InN (indium(III) nitride), nitrogen vacancies, charge +3; HSE (remark: a lower structure may have been missed; this charge state may not be the stable one); distance from the vacancy site to its 3 nearest In neighbors: 2.54 angstrom; radial distance r from the vacancy to its 4th nearest indium atom: 2.65 angstrom